DFT results

With mBEEF, we obtain for trigonal RbLiGeF6 (space group No. 149) (remark: doubtful: it includes the strain energy of another functional's geometry) an energy of formation of -2.97 eV per atom.